DFT results

Formula; Space group; Method; Shear modulus [GPa]; Young's modulus [GPa]
Zn3V2O8; Cmce; r²SCAN; 52; 138
antiperovskite Pr₃InN; -; r²SCAN; 54; 131